Calculated properties

* hcp Zn in P6_3/mmc: PBE lattice parameter along the a axis 2.656 Å, length of lattice vector c 4.902 Å, ρ_calc 7.249 g/cm³, average nearest-neighbour interatomic distance 2.656 Å, minimum atomic pair distance r_min 2.656 Å; vs expt.: a = 2.66, c = 4.937 Å (hcp), density 7.1 g/cm³ (hcp, 298 K)
* Sn5SiGe6 in P3m1, Ge-site As (site 5 of 6), 5.56% As doping: PBEsol lattice parameter along the a axis 4.243 Å, length of lattice vector c 21.06 Å, average distance from the dopant site to its 4 nearest neighbors 2.559 Å, relative variation of the volume per atom 0.342 %
* ordered Hf1.5Ti0.5CN in P4mm: PBE lattice parameter along the a axis 3.218 Å, length of lattice vector c 9.056 Å
* ordered Sn0.5Ge1.5SiN4 in Pm, Ge-site Al (site 2 of 3), 1 in every 6 substituted: r²SCAN lattice parameter along the a axis 8.037 Å, lattice parameter b 3.075 Å, length of lattice vector c 8.081 Å, average distance from the dopant site to its 4 nearest neighbors 1.822 Å, relative variation of the volume per atom 0.598 %
* AlWCN in P3m1: PBE lattice parameter along the a axis 3.125 Å, length of lattice vector c 5.679 Å, ρ_calc 8.190 g/cm³, average nearest-neighbour interatomic distance 1.968 Å, minimum atomic pair distance r_min 1.902 Å
* Sc3Ga2AlN6 (scandium gallium aluminum nitride) in P3m1, Ga-site Hg (site 1 of 2), 1 in every 6 substituted: PBE lattice parameter along the a axis 3.387 Å, length of lattice vector c 16.05 Å, average distance from the dopant site to its 4 nearest neighbors 2.317 Å, relative variation of the volume per atom 2.164 %
* ordered Sn0.5Si0.5O2 in C2: PBE lattice parameter along the a axis 13.29 Å, lattice parameter b 5.080 Å, length of lattice vector c 9.240 Å, ρ_calc 2.997 g/cm³, average nearest-neighbour interatomic distance 1.741 Å, conventional unit cell angle β 131.5 deg
* Co3PtSi4 in R3, Ni substituting for Si (next to 6 Co, 1 Pt and 6 Si), 12.5% Ni: PBEsol lattice parameter along the a axis 6.287 Å, length of lattice vector c 8.054 Å, average distance from the dopant site to its 13 nearest neighbors 2.581 Å, relative variation of the volume per atom 0.231 %